First-principles data

rhombohedral Ga3Al3B2P8 (R3m) by GGA-PBEsol → incompressibility 96 GPa
tetragonal Mg2Ru2P (P4/mbm) by PET-OMAD-S (machine-learned potential) → incompressibility 133 GPa
Ag2SnSe3 (Fdd2) by MACE-MPA-0 (machine-learned potential) → incompressibility 38 GPa
half-Heusler NbCoGe by MACE-MPA-0 (machine-learned potential) → incompressibility 194 GPa